## Nb5Ge in Cmmm
HSE results
mean density of states in a window of roughly ±0.2 eV centred on EF: 0.562 states/eV per atom

## Rb2ReFCl5 in I4mm
r²SCAN results
largest local spin magnetic moment μ_spin: 1.625 μB

## MgZr3N in Pmmm, As substituting for N, 1 in 6
MS0 results
remark: doubtful: it includes the strain energy of another functional's geometry
ΔE_sub: 3.52 eV

## CrCoP2 (010) surface in No. 11, slab thickness = 9.2 Å
r²SCAN results
mean density of states in a window of roughly ±0.2 eV centred on EF: 0.529 states/eV per atom
spin polarization around the Fermi energy: -12.27 %
largest local spin magnetic moment μ_spin: 2.149 μB

## thortveitite-type Sc2Ge2O7, substitutional lead impurity at the scandium site (Pb_Sc), 1-in-6 replacement
revPBE0 results
calculated widest band gap in the vicinity of the Fermi level: 3.528 eV
calculated HOMO-LUMO energy gap ΔEHL: 1.817 eV
total spin magnetic moment of the cell: 1 μB
largest local spin magnetic moment μ_spin: 0.222 μB

## Ir2CaO6 (10-11) surface in No. 162, slab thickness = 13.2 Å
r²SCAN results
remark: doubtful
electron affinity: 5.27 eV

## AlYMg, (10-10) thin film, with a thickness of about 9 Å
GGA-PBEsol results
cell parameter a: 5.027 Å
unit-cell edge length b: 6.122 Å
average nearest-neighbor distance: 2.949 Å
vertical distance between the top and bottom atoms: 7.390 Å

## PbO in No. 19
r²SCAN+rVV10 results
formation energy from the elements: -1.21 eV/atom
experimental value: PbO (litharge, P4/nmm): formation enthalpy -51.5 kcal/mol (298 K)

## Ag2HgSiS3Se in Cm, (010) surface, 3.9 Å film
WC results
remark: doubtful: it includes the strain energy of another functional's geometry
γ_surf: 0.51 J m⁻²

## AlIn3O6 (11-20) surface in No. 187, slab thickness = 5.1 Å
HISS results
calculated minimum direct energy gap: 3.417 eV

## TiNb2Cu in P4mm, Mo substituting for Ti, 1 in 8
GGA-PBEsol results
ΔE_sub: 0.33 eV

## LaHCl2 in No. 160, neutral vacant lanthanum site (Va_La), 28-atom cell, chemical potentials of the pure elements
N12 results
remark: doubtful: it includes the strain energy of another functional's geometry
ΔEf: 7.82 eV

## SrAg3Ga2 in C2/m, (110) surface, 8.2 Å film
GGA-PBEsol results
work function φ: 3.40 eV

## Al4Co5Fe (110) surface in No. 123, slab thickness = 6.0 Å
r²SCAN results
calculated energy band gap: 0.00 eV

## InNi4Ca2Si3 in No. 115
HSEsol results
mean density of states in a window of roughly ±0.4 eV centred on EF: 0.424 states/eV per atom

## CuYbAs2 (100) surface in No. 129, slab thickness = 9.7 Å
r²SCAN results
remark: doubtful
mean density of states in a window of roughly ±0.2 eV centred on EF: 1.386 states/eV per atom

## PtScY in No. 189
PET-OMAD-S (machine-learned potential) results
remark: without LO-TO splitting
highest phonon wavenumber at q = 0 (without LO–TO splitting): 264 cm-1

## LaPtPdIn in R3m, (11-20) surface, 9.2 Å film
PET-OMat-S (machine-learned potential) results
γ_surf: 0.93 J m⁻²

## Fe2PtNi in I4/mmm, (100) surface, 3.6 Å film
PET-OMat-S (machine-learned potential) results
γ_surf: 2.28 J m⁻²

## Al4CuNi2Co in No. 166, neutral vacant copper site (Va_Cu), 32-atom cell, chemical potentials of the pure elements
HSE results
remark: doubtful: it includes the strain energy of another functional's geometry
ΔEf: 0.02 eV

## Cu2SrGeSe4 in No. 40, substitutional indium impurity at the germanium site (In_Ge), doped with 16.7% indium
r²SCAN results
cell parameter a: 10.74 Å
unit-cell edge length b: 10.88 Å
c lattice constant: 6.614 Å
average distance from the dopant site to its 4 nearest neighbors: 2.565 Å
relative change in mean atomic volume: 0.979 %

## HfTa2Nb2C5 in R-3m, neutral Hf vacancy, 40-atom cell, from the pure elements
OFR2 results
remark: doubtful: it includes the strain energy of another functional's geometry
ΔEf: 6.64 eV

## Mg5S4Se (100) surface in No. 139, slab thickness = 7.4 Å
SG4 results
γ_surf: 0.90 J m⁻²

## HgCu2SiSTe3 in No. 8, substitutional indium impurity at the mercury site (In_Hg), 1-in-4 replacement
r²SCAN+SOC results
remark: doubtful: it includes the strain energy of another functional's geometry
ΔE_sub: 0.09 eV